Simulation summary

Compound & Space group & Case & Theory & Remark & CBM effective mass [mₑ] & measured \\
\hline
HfSnSi2O8 & I-4m2 & - & r²SCAN & - & 0.43 & - \\
Ba2TiSi2O8 & P4bm & +4.5% biaxial strain in the (001) plane, other dimensions held & GGA-PBE & doubtful & 3.19 & - \\
Ga4AlP5 & Imm2 & -2.4% biaxial strain in the (001) plane & revPBE+D3(BJ) & doubtful: differences from other cells or methods may come from unequal k-meshes, smearings or other settings & 0.32 & - \\
cubic RbCdF3 & Pm-3m & - & GGA-PBE & - & 0.43 & - \\
Na3ZnYSe4 & P-43m & - & r²SCAN & - & 0.71 & - \\
Mg2GeSiO6 & R3, #146 & - & r²SCAN & - & 0.43 & - \\
GaAl4P5 & Imm2 & - & SCAN & doubtful & 0.33 & - \\
TiGeC2 & P63mc, #186 & - & LDA & - & 0.53 & - \\
Sn4SSe3 & Pm, #6 & - & GGA-PBE & - & 0.17 & - \\
Sr3ZrTi2O9 & P-3m1 & -1.5% biaxial strain in the (11-20) plane & GGA-PBEsol & - & 0.56 & - \\
KScSTe & Pmm2, #25 & - & SCAN & doubtful & 2.11 & - \\
α-quartz SiO2 & P3221, #154 & at 1.5 GPa & GLLB-SC & - & 0.52 & SiO2 (amorphous): electron mass 0.5 m_e (film, tunnelling effective mass, thermally grown thin oxide, Fowler-Nordheim tunnelling) \\
Pb8S6SeTe & R-3m, #166 & uniaxially strained by -1.5% along [0001] & GGA-PBE & - & 0.15 & - \\
TiSiO4 & Cmmm, #65 & - & r²SCAN & - & 0.88 & - \\
BaLaAlO4 & I4mm, #107 & - & GGA-PBEsol & - & 0.60 & - \\
Be3Hg2ZnTe6 & P3m1, #156 & - & GGA-PBE & - & 0.09 & - \\
tetragonal WO3 & P4/ncc, #130 & uniaxially strained by +1.5% along [110] & GGA-PBEsol & doubtful & 0.24 & unstrained WO3 (P21/c): electron mass 0.9 m_e (298 K, approximate value) \\
NaLiTaNbO6 & R3, #146 & - & GGA-PBE & - & 1.29 & - \\
LiCaP & P-62m, #189 & - & GGA-PBE & - & 0.35 & - \\
Ta2Mo2O11 & R-3m, #166 & +2.25% axial strain along [11-20] at fixed cross-section & PBE+D3(BJ) & - & 0.72 & - \\
Na2ZrMoO6 & R3, #146 & - & GGA-PBE & doubtful & 0.92 & - \\
BiInSb4Te9 & - & atomically thin sheet & GGA-PBEsol & - & 0.51 & - \\
GeSi3O8 & C2/m, #12 & biaxially strained by +1% in the (100) plane & GGA-PBEsol & - & 0.42 & - \\
SnPtS4 & C2/m, #12 & ε_biax = +2% in the (100) plane, all other strains zero & LDA & doubtful: the gap is so narrow that the bands may be inverted & 0.37 & - \\
SnSe & Cmcm, #63 & uniaxially strained by -0.5% along [100] & vdW-DF-C09 & - & 0.18 & - \\
Tl6TeO6 & R-3, #148 & uniaxially strained by +2.25% along [1-100] & GGA-PBE & doubtful & 0.48 & - \\
ZrSi2O6 & C222, #21 & at 1.5 GPa & r²SCAN & - & 0.58 & - \\
CsLuC2O6 & C2/c, #15 & - & r²SCAN & - & 1.06 & - \\
Ga3AlN4 & Pm, #6 & - & PBE+D3(BJ) & - & 0.20 & - \\
Rb6Cl5Br & Cmmm, #65 & - & GGA-PBEsol & - & 0.35 & - \\
Ba2HfPbO6 & P4/mmm, #123 & biaxially strained by +1% in the (001) plane & GGA-PBE & doubtful: the gap is so narrow that the bands may be inverted & 0.16 & - \\
MgZnO2 & Cm, #8 & - & PBE+D3(BJ) & - & 0.27 & - \\